Simulation summary

[RPBE on rescaled r2SCAN geometries] Ni3Si [Pm-3m], Cl trapped at a vacancy of Ni, Cl next to 4 Ni and 4 Si (remark: not checked against measurements; the small cell strains the interstitial, raising its energy): binding energy E_b between the vacancy and the Cl interstitial (zero-point vibrations omitted, positive if binding is favourable) = 3.69 eV, trapping energy of interstitial chlorine at the vacancy (positive if trapping is favourable, including r2SCAN zero-point energy) = 3.69 eV